Computed values

Within PET-OMat-S (machine-learned potential), the (100) surface of Ag4Al5 (I4/mmm) (4.3 Å film) is found to have a surface energy per unit area of 0.87 J/m².
Within hybrid DFT (HSE06), the Ag2SnTe3(1 0 0) surface (Cmc2_1) (film 6.7 angstroms in thickness) is found to have a surface energy per unit area of 0.12 J/m².
Within hybrid DFT (HSE06), the Pd7Cu4In(0 0 1) surface (P-1) (film 19.8 angstroms in thickness) (remark: doubtful: it includes the strain energy of another functional's geometry) is found to have a surface energy per unit area of 1.31 J/m².
Within DFT (r2SCAN), the (100) surface of Rb2HgGeSe4 (I-4) (7.7 Å film) is found to have a surface energy per unit area of 0.19 J/m².
the TiPo(10-10) surface (P6_3/mmc) (film 12.9 angstroms in thickness) was studied in hybrid DFT (HSE06) (remark: doubtful: it includes the strain energy of another functional's geometry), where its surface energy per unit area equals -0.25 J/m².
the Rb2PdO2(0 1 0) surface (Immm) (film 6.1 angstroms in thickness) was studied in MS0 (remark: doubtful: it includes the strain energy of another functional's geometry), where its surface energy per unit area equals 0.49 J/m².
Within hybrid DFT (HSE06), the (11-20) surface of SrMgIrO6 (P312) (5.2 Å film) (remark: doubtful: it includes the strain energy of another functional's geometry) is found to have a surface energy per unit area of 0.57 J/m².
The (100) surface of BaYBi (I4/mmm) (7.3 Å film) was studied in GAM (remark: doubtful: it includes the strain energy of another functional's geometry), where its surface energy per unit area equals 0.61 J/m².
the Y3CuAl3Si2(10-10) surface (P-62m) (film 17.8 angstroms in thickness) was studied in DFT (PBEsol), where its surface energy per unit area equals 1.37 J/m².
Within SevenNet-0 (machine-learned potential), the (110) surface of MnPd2In (Fm-3m) (6.7 Å film) is found to have a surface energy per unit area of 0.94 J/m².
The (11-20) surface of Mg2HgZnS4 (P3m1) (4.0 Å film) was studied in PET-MAD-S 1.6+D3(BJ) (machine-learned potential), where its surface energy per unit area equals 0.43 J/m².
Within DFT (PBEsol), the (11-20) surface of Pb2CGe (R3m) (6.1 Å film) is found to have a surface energy per unit area of -0.14 J/m².
Within DFT (PBEsol), the BaAu2SnS4(0 1 0) surface (I222) (film 7.7 angstroms in thickness) is found to have a surface energy per unit area of 0.14 J/m².
Within LAK, the (0 0 1) facet of huanzalaite (magnesium tungsten oxide) (film 9.9 angstroms in thickness) (remark: doubtful: it includes the strain energy of another functional's geometry) is found to have a surface energy per unit area of 1.31 J/m².
the Sc6Ga2N(1 1 1) surface (Fm-3m) (film 15.0 angstroms in thickness) was studied in DFT (r2SCAN), where its surface energy per unit area equals 1.36 J/m².
The (11-20) surface of Hf2TaC2N (P3m1) (8.0 Å film) was studied in r2SCAN+SOC (remark: doubtful: it includes the strain energy of another functional's geometry), where its surface energy per unit area equals 3.34 J/m².
Within BEEF-vdW, the RuCo5Al6(0 1 0) surface (Cmmm) (film 18.1 angstroms in thickness) (remark: doubtful: it includes the strain energy of another functional's geometry) is found to have a surface energy per unit area of 2.44 J/m².
Within hybrid DFT (HSE06), the (100) surface of LiCl2 (P-1) (17.5 Å film) (remark: doubtful: it includes the strain energy of another functional's geometry) is found to have a surface energy per unit area of 0.10 J/m².
Within rev-vdW-DF2, the CaZn2AlSi(1 0 0) surface (I-4m2) (film 4.0 angstroms in thickness) (remark: doubtful: it includes the strain energy of another functional's geometry) is found to have a surface energy per unit area of 1.01 J/m².
The (11-20) surface of Sc2TeS (P63/mmc) (3.8 Å film) was studied in r2SCAN+SOC (remark: doubtful: it includes the strain energy of another functional's geometry), where its surface energy per unit area equals 0.68 J/m².
Within hybrid DFT (HSE06), the Ti5MoZn4(1 1 0) surface (P4/mmm) (film 8.9 angstroms in thickness) (remark: doubtful: it includes the strain energy of another functional's geometry) is found to have a surface energy per unit area of 2.09 J/m².
the AgTlI2(1 0 0) surface (I4/mcm) (film 12.3 angstroms in thickness) was studied in MACE-MPA-0 (machine-learned potential), where its surface energy per unit area equals 0.05 J/m².
the Y2RhSi2(0 1 0) surface (C2/m) (film 4.2 angstroms in thickness) was studied in hybrid DFT (HSE06) (remark: doubtful: it includes the strain energy of another functional's geometry), where its surface energy per unit area equals 1.70 J/m².
Within optB88-vdW, the MgAu8Ga2(1 1 0) surface (C2/m) (film 7.7 angstroms in thickness) (remark: doubtful: it includes the strain energy of another functional's geometry) is found to have a surface energy per unit area of 0.94 J/m².
the Ba4SbTe2Br(1 0 0) surface (I4/mmm) (film 10.3 angstroms in thickness) was studied in SCAN (remark: doubtful: it includes the strain energy of another functional's geometry), where its surface energy per unit area equals 0.31 J/m².
Within optPBE-vdW, the La3RhAg2In3(10-10) surface (P-62m) (film 19.5 angstroms in thickness) (remark: doubtful: it includes the strain energy of another functional's geometry) is found to have a surface energy per unit area of 0.90 J/m².
the Sc2SiSe(10-10) surface (R-3m) (film 10.9 angstroms in thickness) was studied in DFT (r2SCAN), where its surface energy per unit area equals 1.69 J/m².
Within DFT (PBEsol), the Ni2Cu(0 0 1) surface (I4_1/amd) (film 20.9 angstroms in thickness) is found to have a surface energy per unit area of 2.25 J/m².
Within DFT (r2SCAN), the Ga6Sn(1 0 0) surface (P4/nbm) (film 8.6 angstroms in thickness) is found to have a surface energy per unit area of 0.55 J/m².
Within DFT (LDA), the (100) surface of Ga5PAs4 (Imm2) (7.9 Å film) (remark: doubtful: it includes the strain energy of another functional's geometry) is found to have a surface energy per unit area of 0.83 J/m².
Within DFT (LDA), the VCr7(1 0 0) surface (I4/mmm) (film 4.0 angstroms in thickness) (remark: doubtful: it includes the strain energy of another functional's geometry) is found to have a surface energy per unit area of 3.58 J/m².
Within DFT (r2SCAN), the ScInZnSe3(0 0 1) surface (P2_1/m) (film 9.7 angstroms in thickness) is found to have a surface energy per unit area of 0.41 J/m².